At the LAK on r2SCAN geometries level, an In atom (bonded to 5 O at 2.06 to 2.25 Å) in amorphous phase of In-Ga-Zn-O with 4:1:1 cation stoichiometry (defect-free, quenched sample 2) (remark: such values missed their lab check, which had only other elements; a learned potential made the glass) shows a QCC C_Q for In-115 of -80 MHz. According to r²SCAN, an In atom (bonded to 6 O at 2.05 to 2.39 Å) in amorphous phase of In-Ga-Zn-O with 1:3:2 cation stoichiometry (defect-free, quenched sample 2) (remark: such values missed their lab check, which had only other elements; a learned potential made the glass) has a QCC C_Q for In-115 of -300 MHz and an electric field gradient asymmetry parameter of 0.86. At the HSE06 on r2SCAN geometries level, an In atom (with a share of the trapped electrons; neighbours O at 2.11, 2.12 and 2.21 Å; nearest metal Zn at 2.64 Å; 1.87 Å from the defect) at an O vacancy (charge 0; the missing O was bonded to 2 In and 1 Zn; nearest metals Zn at 1.6 Å, In at 1.9 Å, In at 2.5 Å, Ga at 3.0 Å and Ga at 3.5 Å) in low-density non-crystalline InGaZnO4 (mass density 4.75 g/cm³) (remark: such values missed their lab check, which had only other elements; a learned potential made the glass) shows a QCC C_Q for In-115 of -271 MHz and an electric field gradient asymmetry parameter of 0.23. At the HSE06 on r2SCAN geometries level, an In atom (bonded to 5 O; 2.85 Å from the defect) at interstitial H (charge -1; as a hydroxyl; nearest metals In at 2.5 Å, In at 2.8 Å, In at 2.8 Å, Ga at 2.8 Å and Zn at 2.9 Å) in amorphous phase of In-Ga-Zn-O with 10:1:1 cation stoichiometry (remark: such values missed their lab check, which had only other elements; a learned potential made the glass; it may ionize in a larger cell; metals trap two of the electrons, and in HSE06 such forms are almost never as stable as charge +1; includes a lasting rearrangement of the glass) shows a QCC C_Q for In-115 of 271 MHz. According to LAK on r2SCAN geometries, an In atom (bonded to 5 O; to 6 O without the defect; 3.92 Å from the defect) at interstitial H (charge -1; as H on metal; nearest metals Ga at 1.6 Å, Zn at 2.1 Å, Zn at 3.0 Å, In at 3.2 Å and Zn at 3.3 Å) in amorphous phase of In-Ga-Zn-O with 1:1:2 cation stoichiometry (remark: such values missed their lab check, which had only other elements; a learned potential made the glass; usually not the lowest form at this charge; includes a lasting rearrangement of the glass) has a QCC C_Q for In-115 of 306 MHz. According to LAK on r2SCAN geometries, an In atom (bonded to 5 O at 2.12 to 2.26 Å) in amorphous phase of In-Ga-Zn-O with 2:2:1 cation stoichiometry (defect-free, quenched sample 2) (remark: such values missed their lab check, which had only other elements; a learned potential made the glass) has a QCC C_Q for In-115 of 229 MHz. According to HSE06 on r2SCAN geometries, an In atom (bonded to 5 O; 2.88 Å from the defect) at interstitial H (charge +1; as a hydroxyl; nearest metals In at 2.8 Å, Ga at 2.9 Å, In at 2.9 Å, In at 3.1 Å and In at 3.1 Å) in amorphous In-Ga-O with In:Ga = 3:1 (remark: such values missed their lab check, which had only other elements; a learned potential made the glass; includes a lasting rearrangement of the glass) has a QCC C_Q for In-115 of 207 MHz. At the HSE06 on r2SCAN geometries level, an In atom (bonded to 6 O at 2.12 to 2.28 Å) in amorphous In-Zn-O with In:Zn = 1:1 (defect-free, quenched sample 1) (remark: such values missed their lab check, which had only other elements; a learned potential made the glass) shows a QCC C_Q for In-115 of -98 MHz.